Calculated properties

Within transition-state theory on optB88-vdW//r2SCAN+rVV10, the reaction HfCp(OMe)3 → Hf(C5H5)(OMe)2* + OMe* (HfCp(OMe)3 = (cyclopentadienyl)trimethoxohafnium) at a full inhibitor layer of acetylacetone (enol) (bound by Hacac → C5H7O2* + ½ H2; 2.7 per nm²) on bare Cu(111) (1.48 nm² cell, gas at 10 Pa) (remark: not checked against measurements; a product has no bond to the surface, and might desorb; an unconfirmed saddle; the inhibitors move aside, over an unknown barrier; the product can fall back, so it assumes a further step that takes 1 s; with estimated vibrations) is found to have a log₁₀ of the net reaction rate per surface site (s⁻¹) at 150 °C, side reactions ignored of -5.3, a log₁₀ of the net reaction rate per surface site (s⁻¹) at 250 °C, side reactions ignored of -7.4 and a log₁₀ of the net reaction rate per surface site (s⁻¹) at 350 °C, side reactions ignored of -8.8.
Within transition-state theory on r2SCAN+rVV10, the reaction [C4H10Si]H* + MoO2Cl2 → [C4H10Si]MoO2Cl* + HCl at a full inhibitor layer of butylsilane (bound by SiH3(nBu) → SiC4H11* + ½ H2; 5.6 per nm²) on bare TiN(100) (1.78 nm² cell, gas at 10 Pa) (remark: not checked against measurements; from a constrained structure, not a true saddle; the reference layer relaxed to a lower form; the top may be a constrained point on the way into the layer; with estimated vibrations) is found to have a log10 of the frequency factor for reaction of the adsorbed molecule in s⁻¹ at 400 °C of 12.2 and a common logarithm of the forward reaction rate coefficient (per second, from the adsorbed state) at 400 °C of -10.5.
Within transition-state theory on r2SCAN+rVV10, H2O adsorbed on a full inhibitor layer of methanethiol (bound by MeSH → CH3S* + ½ H2; 8.1 per nm²) on bare W(110) slab (cell footprint 1.48 nm², gas pressure set to 10 Pa) (remark: this method missed its lab check on layers' densities and losses) is found to have a log10(θ) at adsorption-desorption equilibrium for the intact molecule, 250 °C, reactions ignored of -8.2.
The reaction O-H* + Hf(NMe2)4 → O-Hf(NMe2)3* + HNMe2 (Hf(NMe2)4 = tetrakis(dimethylamido)hafnium) at a full inhibitor layer of butanoic acid (bound by nPrCOOH + OH* → C4H7O2* + H2O; 5.0 per nm²) on a-HfO2 slab with 6.7 surface OH per nm² (cell footprint 1.19 nm², gas pressure set to 10 Pa) was studied in transition-state theory on HSE06-D3(BJ)//r2SCAN+rVV10 (remark: not checked against measurements; from a constrained structure, not a true saddle; one patch of a glass that a learned potential made; with estimated vibrations), where its common logarithm of the forward reaction rate coefficient (per second, from the adsorbed state) at 250 °C equals -49.6.
The reaction C4H7O* + H2 → C4H8O + H* at a full inhibitor layer of butanoic acid (bound by nPrCOOH → C4H7O* + O* + ½ H2; 3.9 per nm²) on bare Mo(110) slab (cell footprint 1.54 nm², gas pressure set to 10 Pa) was studied in transition-state theory on optB88-vdW//r2SCAN+rVV10 (remark: r2SCAN+rVV10 missed its lab check on layers' densities and losses; the top comes before the co-reactant splits; with estimated vibrations), where its common logarithm of the forward reaction rate coefficient (per second, from the adsorbed state) at 250 °C equals 12.8.
Within transition-state theory on r2SCAN+rVV10, bis(ethylcyclopentadienyl)ruthenium adsorbed on a full inhibitor layer of pinacolborane (bound by HBpin + H* → BC6H12O2* + H2; 1.7 per nm²) on a-Si3N4 surface bearing 4.3 NH2 groups and 4.3 NH groups per nm² (1.16 nm² surface unit cell) (remark: not checked against measurements; one patch of a glass that a learned potential made; the slab has a lower form; with estimated vibrations) is found to have an activation energy of non-dissociative desorption at 250 °C (Arrhenius) of 0.63 eV, a log10 of the frequency factor for molecular desorption in s⁻¹ at 250 °C of 18.2, a lg(k_des/s⁻¹), molecular desorption, T = 150 °C of 10.7 and a lg(k_des/s⁻¹), molecular desorption, T = 250 °C of 12.2.
Within transition-state theory on optB88-vdW//r2SCAN+rVV10, tetrakis(dimethylamido)hafnium adsorbed on a full inhibitor layer of aniline (bound by aniline → C6H6N* + ½ H2; 3.4 per nm²) on clean WC(0001) (W-terminated) (cell footprint 0.88 nm², gas pressure set to 10 Pa) (remark: not checked against measurements; crowded by its periodic images; the layer has a lower form; with estimated vibrations) is found to have a log10(θ) at adsorption-desorption equilibrium for the intact molecule, 250 °C, reactions ignored of -4.3.
The reaction Ru(dmpd)* + H2 → RuH* + Hdmpd on amorphous WO3 with 4.1 OH per nm² (a model of tungsten's native oxide), carrying the product of O-H* + Ru(dmpd)2 → O-Ru(dmpd)* + Hdmpd (1.46 nm² surface unit cell) was studied in r2SCAN+rVV10 (remark: one patch of a glass that a learned potential made; the precursor's own reaction is doubtful), where its zero-point energy difference between the transition state and the separated reactants equals 0.14 eV.
Within transition-state theory on optB88-vdW//r2SCAN+rVV10, the reaction O-H* + MoCl5 → O-MoCl4* + HCl at a full inhibitor layer of phenol (bound by phenol + OH* → C6H5O* + H2O; 4.1 per nm²), less one molecule per cell, on a-SiO2 slab with 4.1 surface OH per nm² (cell footprint 1.45 nm², gas pressure set to 10 Pa) (remark: not checked against measurements; one patch of a glass that a learned potential made; the slab has a lower form; with estimated vibrations) is found to have a log₁₀ of the net reaction rate per surface site (s⁻¹) at 250 °C, side reactions ignored of -15.0, a log₁₀ of the net reaction rate per surface site (s⁻¹) at 400 °C, side reactions ignored of -11.8 and a log₁₀ of the net reaction rate per surface site (s⁻¹) at 550 °C, side reactions ignored of -9.7.
The reaction Si-H* + Hf(MeCp)2Me(OMe) → Si-OMe* + HfH(MeCp)2Me (Hf(MeCp)2Me(OMe) = methoxo(methyl)bis(methylcyclopentadienyl)hafnium) on H-capped silicon (100)-(2×1) surface, one H on each atom of the dimers (1.18 nm² surface unit cell) was studied in r2SCAN+rVV10 (remark: this method missed its lab check on barriers; a higher saddle may lie on the way; an unconfirmed saddle), where its ΔE‡ (from the adsorbed state) equals 1.51 eV and its ETS − E(separated reactants) equals 0.84 eV.
Within transition-state theory on r2SCAN+rVV10, the reaction pyridine → C5H4N* + H* (by C-H scission, on the surface's metal atoms) on bare TaN(100) (cubic, distorted) (cell footprint 1.54 nm², gas pressure set to 10 Pa) (remark: this method missed its lab check on sticking probabilities; a structure isn't fully relaxed; the ideal slab's distortion is peculiar to this cell) is found to have an Arrhenius activation energy referenced to the adsorbed state at 250 °C of 1.28 eV, a log10 of the frequency factor for reaction of the adsorbed molecule in s⁻¹ at 250 °C of 14.2, a common logarithm of the forward reaction rate coefficient (per second, from the adsorbed state) at 250 °C of 1.8 and a log10 of the probability of reaction per gas-surface collision at 250 °C of 0.0.
The reaction [C5H14NSi]* + TiBr4 → Br* + [C5H14NSi]TiBr3* at a full inhibitor layer of (dimethylamino)trimethylsilane (bound by SiMe3(NMe2) → SiC5H14N* + ½ H2; 1.9 per nm²) on bare Ru(0001) slab (cell footprint 1.57 nm², gas pressure set to 10 Pa) was studied in transition-state theory on rev-vdW-DF2//r2SCAN+rVV10 (remark: not checked against measurements; from a constrained structure, not a true saddle; the adsorbed precursor is ionized, so this holds only at about one per cell; the rate leaves out the wait in a deeper state, so may be far too fast; the top may be a constrained point on the way into the layer; with estimated vibrations), where its common logarithm of the forward reaction rate coefficient (per second, from the adsorbed state) at 400 °C equals 11.2.
Within transition-state theory on r2SCAN+rVV10, tetrakis(dimethylamido)hafnium adsorbed on bare tetragonal W2N(001), β-Mo2N-type (cell footprint 1.46 nm², gas pressure set to 10 Pa) (remark: not checked against measurements; the slab has a lower form) is found to have a log10(θ) at adsorption-desorption equilibrium for the intact molecule, 250 °C, reactions ignored of 0.0.
Within transition-state theory on r2SCAN+rVV10, bis(ethylcyclopentadienyl)ruthenium adsorbed on a full inhibitor layer of 3-hexyne (bound by hexyne + H* → C6H11*; 2.7 per nm²) on amorphous MoO3 with an OH density of 4.1 nm⁻², as a model of native Mo oxide (cell footprint 1.46 nm², gas pressure set to 10 Pa) (remark: not checked against measurements; one patch of a glass that a learned potential made; with estimated vibrations) is found to have a log10(θ) at adsorption-desorption equilibrium for the intact molecule, 250 °C, reactions ignored of -8.6.